Sn₂AlCuO₆ (space group R3, no. 146)
functional: MACE-MPA-0 (machine-learned potential)
remark: without LO-TO splitting
highest Γ-point phonon frequency: 612 cm⁻¹

Al₂LuLaO₆ (space group Fm3̄m, no. 225)
functional: PBEsol
remark: without LO-TO splitting
highest Γ-point phonon frequency: 833 cm⁻¹

HfSi₃C₂Ge₂ (space group Pm, no. 6)
functional: SevenNet-l3i5 (machine-learned potential)
remark: without LO-TO splitting
highest Γ-point phonon frequency: 804 cm⁻¹

ScGaCu₂O₄ (space group P3̄m1, no. 164)
functional: SevenNet-0 (machine-learned potential)
remark: without LO-TO splitting
highest Γ-point phonon frequency: 702 cm⁻¹